First-principles data

r²SCAN run on orthorhombic O6Sc4Sr [Cmcm, #63] finished: incompressibility = 159 GPa
r²SCAN run on cubic HgY [Pm-3m, #221] finished: incompressibility = 73 GPa
r²SCAN run on monoclinic AlC4Nb8 [C2/m, #12] finished: incompressibility = 207 GPa
r²SCAN run on Eu3Si6O9N4 [P3] finished: incompressibility = 89 GPa
r²SCAN run on hexagonal Co3H [P6_3/mmc, #194] finished: incompressibility = 222 GPa
r²SCAN run on tetragonal Cu2Ti3 [I4/mmm, #139] finished: incompressibility = 134 GPa
r²SCAN run on cubic Cu3Ni [Pm-3m, #221] finished: incompressibility = 179 GPa
r²SCAN run on orthorhombic BPdRh [Fdd2, #43] finished: incompressibility = 237 GPa
r2SCAN+rVV10 run on monoclinic silicon diselenide [P2_1/c, #14] finished: incompressibility = 15 GPa
r2SCAN+rVV10 run on Cs2WSe4 [Pnma] finished: incompressibility = 16 GPa
r2SCAN+rVV10 run on monoclinic As3Be2PSn2 [C2, #5] finished: incompressibility = 73 GPa
r²SCAN run on monoclinic CdMg3O4 [Cm, #8] finished: incompressibility = 118 GPa